{"formula": "Ag3Zn", "sg": "I4/mmm", "xc": "PET-OMat-S (machine-learned potential)", "E_form [eV atom⁻¹]": 0.0}
{"formula": "Cu2SiSe3", "sg": "Cmc21", "xc": "PET-OMAD-S (machine-learned potential)", "E_form [eV atom⁻¹]": -0.3}
{"formula": "Br1 Cs2 I5 Mn1", "sg": "I4mm", "xc": "LDA", "remark": "doubtful: it includes the strain energy of another functional's geometry", "E_form [eV atom⁻¹]": -1.2}
{"formula": "Au1 Ca1 Pt2 Y2", "sg": "I4mm", "xc": "PET-MAD-S 1.6 (machine-learned potential)", "E_form [eV atom⁻¹]": -1.1}
{"formula": "BeZn3S4", "sg": "I-42m", "xc": "r²SCAN", "E_form [eV atom⁻¹]": -1.0}
{"formula": "Li1 Na2 P1", "sg": "P6_3/mmc", "xc": "GGA-PBEsol", "E_form [eV atom⁻¹]": -0.4}
{"formula": "In2 Ir1", "sg": "I4/mcm", "xc": "r²SCAN", "E_form [eV atom⁻¹]": -0.2}
{"formula": "Mo1 Nb2 Pt1", "sg": "Fm-3m", "xc": "GGA-PBEsol", "E_form [eV atom⁻¹]": -0.2}
{"formula": "Ag1 Nb1 Ru1", "sg": "P6_3/mmc", "xc": "r²SCAN-L", "E_form [eV atom⁻¹]": 0.4}
{"formula": "Ba1 Ge1 P1 Ru2", "sg": "I4mm", "xc": "HSE", "E_form [eV atom⁻¹]": -0.8}
{"formula": "Ti2GaN MAX phase", "xc": "MS2", "remark": "doubtful: it includes the strain energy of another functional's geometry", "E_form [eV atom⁻¹]": -1.3}
{"formula": "Ag1 Ba1 S1 Se1 Te1 Y1", "sg": "Cmc2_1", "xc": "PET-OMAD-S (machine-learned potential)", "E_form [eV atom⁻¹]": -1.5}
{"formula": "Ta2WMo", "sg": "Fm-3m", "xc": "HSE", "E_form [eV atom⁻¹]": -0.1}
{"formula": "Ca2 O6 Sr1 Te1", "sg": "R-3", "xc": "HSE", "E_form [eV atom⁻¹]": -2.4}
{"formula": "MgCdIn4O8", "sg": "F-43m", "xc": "SCAN", "remark": "doubtful: it includes the strain energy of another functional's geometry", "E_form [eV atom⁻¹]": -1.9}
{"formula": "Ca3NbVO8", "sg": "Cm", "xc": "vdW-DF-C09", "E_form [eV atom⁻¹]": -3.1}
{"formula": "Ca4Co4BCSi2", "sg": "C2/m", "xc": "N12", "E_form [eV atom⁻¹]": -0.2}
{"formula": "ordered BaGe1.5Si0.5", "sg": "P-6m2", "xc": "optPBE-vdW", "E_form [eV atom⁻¹]": -0.5}
{"formula": "YInTe2", "sg": "R-3m", "xc": "SOGGA", "E_form [eV atom⁻¹]": -0.9}
{"formula": "Bi2 Cs1 F8 Rb1", "sg": "C2", "xc": "LDA", "E_form [eV atom⁻¹]": -2.7}
{"formula": "Cu1 Ge1 Hf2", "sg": "P4/mmm", "xc": "LDA", "E_form [eV atom⁻¹]": -0.4}
{"formula": "Bi4 Gd3 La1 Y4", "sg": "C2/m", "xc": "GGA-PBEsol", "E_form [eV atom⁻¹]": -0.7}
{"formula": "Al1 As2 Ga4 Sb3", "sg": "Imm2", "xc": "LDA", "E_form [eV atom⁻¹]": -0.2}
{"formula": "Cr1 Si2", "sg": "P4/mmm", "xc": "rVV10", "remark": "not the ground state", "E_form [eV atom⁻¹]": 0.0, "lab value": "Cr1 Si2 (P6222): formation enthalpy -23.1 kcal/mol (298 K)"}